DFT results

rhombohedral lanthanum aluminium oxide, Ru(La) defect by DD-RSH-CAM (remark: a further charge may be stable) -> most positive stable charge 3 e
the gas-phase ligand exchange HfI4 + In(CH3)3 → Hf(CH3)I3 + In(CH3)2I by transition-state theory with Eckart tunneling on r2SCAN-D4//ωB97X-D3(BJ) (remark: not checked against measurements; overstated, as the saddle lies below the reactants) -> log10 k at 100 °C (high-pressure limit, k in cm³ molecule⁻¹ s⁻¹) -14.1, log10 k at 200 °C (high-pressure limit, k in cm³ molecule⁻¹ s⁻¹) -14.4, log10 k at 300 °C (high-pressure limit, k in cm³ molecule⁻¹ s⁻¹) -14.5, log10 k at 400 °C (high-pressure limit, k in cm³ molecule⁻¹ s⁻¹) -14.6
β-Si3N4(0001) with 6.0 NH2 and 6.0 NH per nm², band of the rock of CH3 bonded to N (mixed with the N-C stretch of CH2 bonded to C and N; rock of CH3 bonded to C; the higher in wavenumber of 2 such; one mode per cell) at the reacting site after the step N-Hf(NH2)(NEtMe)2* + NH3 → N-Hf(NH2)2(NEtMe)* + HNEtMe (earlier: Hf(NEtMe)4 binds at N-H and loses NEtMe as HNEtMe, then NH3 replaces the grafted group's NEtMe with NH2, releasing HNEtMe), 1.5 nm² cell by r2SCAN+rVV10 (remark: the product may have lower forms) -> relative contribution of the named vibration to the band 41 %
wurtzite AlN with Mg on 6.25% of the cation sites and compensating vacancies on 2.08% of the N sites, stress-free, one quasi-random Al45Mg3N47 cell, uniform polarization reversal through the layered hexagonal structure by r2SCAN+rVV10 (remark: not checked against measurements) -> ferroelectric switching barrier 168.2 meV per formula unit, E_reversed − E_initial (dopants fixed in place) 2.6 meV per formula unit
Li atom inserted into amorphous GeS2, 0 charge state, average over supercells by r2SCAN+rVV10 on r2SCAN geometries (remark: not checked against measurements; a learned potential made the glass; charge or spin leaves the guest in some cells; the guest binds to a flaw of the glass in some cells; the glass settles at the lowest site, which raises the barrier) -> diffusion barrier for 10 Å of travel starting at the global-minimum site 0.57 eV
clean Mo(110) surface, band of the skeletal bend at Ru bonded to six C and three Mo (one mode per cell) at the reacting site after the step Ru(dmbd)(CO)3 → Ru(dmbd)(CO)2* + CO* (dmbd = 2,3-dimethylbutadiene), cell covering 1.1 square nanometres by rev-vdW-DF2 (remark: not checked against measurements; the product may have lower forms) -> integrated IR absorption intensity per cell, polarised along the surface normal 0.1 km/mol
SiHCl3* → SiHCl2* + Cl* on Si-terminated TaSi2(10-12) with 11.8 Si/nm² preadsorbed, 1.53 nm² of surface per periodic cell by optB88-vdW//rev-vdW-DF2 (remark: the same calculation in rev-vdW-DF2 missed its lab check on clean surfaces' barriers) -> forward activation barrier from the adsorbed reactant 0.59 eV, reverse barrier height, E_b,rev, from products at infinite separation on the surface 1.63 eV, transition-state energy relative to the gas-phase reactant -0.02 eV
near-interface N_O in an a-HfO2/a-In3GaZn2O8 stack, within non-crystalline In3GaZn2O8, 2.6 Å from interface no. 1 by TASK (remark: one site in one model; the glass itself may hold the carrier; includes a wider rearrangement of the stack; its depth differs with its charge; the same calculation in HSE06 missed its lab check) -> (+5/+4) charge transition level above the VBM of amorphous In3GaZn2O8 0.75 eV, (+4/-1) charge transition level above the VBM of amorphous In3GaZn2O8 0.78 eV
amorphous indium gallium zinc oxide with an atomic ratio of In:Ga:Zn = 1:3:6, O atom (bonded to 1 Ga and 2 Zn; 3.74 Å from the defect) at interstitial H (charge +1; as a hydroxyl; nearest metals Zn at 2.4 Å, Zn at 2.4 Å, Zn at 2.6 Å, Ga at 2.8 Å and Zn at 2.8 Å) by r2SCAN (remark: not checked against measurements; a learned potential made the glass; includes a lasting rearrangement of the glass; without the cell's charged background, about 0.2 eV higher per unit of positive charge; with the core hole its sign may differ) -> initial-state O 1s core-level binding energy shift relative to the O average in the defect-free film -0.18 eV, O 1s binding energy shift without final-state effects, relative to the same atom in the absence of the defect 0.40 eV
In-Zn-O in the amorphous phase (In:Zn at. ratio 1:1), In atom (bonded to 5 O; 3.95 Å from the defect) at an O vacancy holding one H (charge +1; as H on metal; the missing O was bonded to 1 In and 3 Zn; nearest metals Zn at 2.0 Å, In at 2.2 Å, Zn at 2.3 Å, In at 3.0 Å and Zn at 3.1 Å) by LAK on r2SCAN geometries (remark: such values missed their lab check, which had only other elements; a learned potential made the glass; includes a lasting rearrangement of the glass) -> ¹¹⁵In quadrupolar coupling constant C_Q 160 MHz
In-Ga-O in the amorphous phase (In:Ga at. ratio 1:2), Ga atom (bonded to 5 O; 3.34 Å from the defect) at an O vacancy holding one H (charge -1; as H on metal; the missing O was bonded to 2 In and 1 Ga; nearest metals Ga at 1.6 Å, In at 2.4 Å, In at 2.5 Å, Ga at 3.2 Å and Ga at 3.4 Å) by r2SCAN (remark: not checked against measurements; a learned potential made the glass; metals trap two of the electrons, and in HSE06 such forms are almost never as stable as charge +1; includes a lasting rearrangement of the glass; without the cell's charged background, about 0.2 eV higher per unit of positive charge; with the core hole its sign may differ) -> initial-state Ga 1s core-level binding energy shift relative to the Ga average in the defect-free film 0.09 eV, Ga 1s binding energy shift without final-state effects, relative to the same atom in the absence of the defect 0.04 eV
clean c-TaN(100) with a distorted structure, surface Ta atom (bonded to 4 N, and to Cl of the adsorbate; 0.7 Å below the adsorbate-free surface's top heavy atom) beside reacted SiCl2 (split into ClSi (on N and Ta) and Cl (on Ta)), θ = 0.65 nm⁻² by RPBE ΔSCF on r2SCAN+rVV10 geometries (remark: its lab check passed, but had no case like this; the thin slab distorts; the surface is metastable, as it has a lower form; includes a rearrangement of the slab; the slab is probably too thin, so it may be 0.4 eV off; its calibration, in a metal, may not carry over; other products may be lower) -> binding energy of the Ta 4f7/2 photoemission line (zero at the Fermi level, calibrated using one measured line) 23.27 eV